Q: What does r²SCAN with HSE06 band edges give for Li_Sr in tetragonal SrLaGaO4 (strontium lanthanum gallium oxide) in I4mm (growth conditions most conducive to defect formation)?
A: The formation energy with the Fermi level at midgap is 1.09 eV.

Q: What does HSE06 give for C10H22O4SeSn2 in P-1?
A: The calculated monolayer band gap is 4.97 eV.

Q: What does r²SCAN with HSE06 band edges give for interstitial H in Bi2O3 in P21/c?
A: The charge-state transition level (1+/1-) referenced to the VBM is 2.46 eV and the charge-state transition level (1+/1-) under the CBM is 0.88 eV.

Q: What does r²SCAN with HSE06 band edges give for a Tb-on-Cu antisite in SnCuTb3S7 in P63?
A: The number of unpaired non-4f electrons (q = +2) is 0.00, the number of unpaired non-4f electrons (q = +1) is 1 and the number of unpaired non-4f electrons (q = 0) is 0.00.

Task: estimate the HSE06 result for the (H_i–Sc_Mg) defect complex in MgO (magnesium oxide).
Answer: metastable charge-state transition level (2+/1+) referenced to the VBM 5.00 eV, metastable charge-state transition level (2+/1+) under the CBM 1.54 eV, metastable charge-state transition level (1+/0) referenced to the VBM 3.03 eV and metastable charge-state transition level (1+/0) under the CBM 3.51 eV

Q: What does r²SCAN with HSE06 band edges give for V_Rb in orthorhombic RbNdMo2O8 (rubidium neodymium molybdenum oxide) in Pbcn (growth conditions most conducive to defect formation) (remark: further charges may be stable)?
A: The E_form at the VBM (q = +1) is 2.89 eV, the E_form at the VBM (q = 0) is 2.09 eV and the E_form at the VBM (q = -1) is 3.37 eV.

Task: estimate the r²SCAN with HSE06 band edges result for C on P's site in SrCa4P8 in C2/m (site 4i at 0.45 0 0.34).
Answer: PL FWHM (300 K, electron capture, initial charge 0) 0.36 eV

Task: estimate the PBE0 result for F on O's site next to interstitial N in monoclinic HfO2 in P21/c (remark: F_O–N_i can rearrange into a lower defect).
Answer: metastable charge-state transition level (2+/1+) referenced to the VBM 2.60 eV and metastable charge-state transition level (1+/0) referenced to the VBM 2.61 eV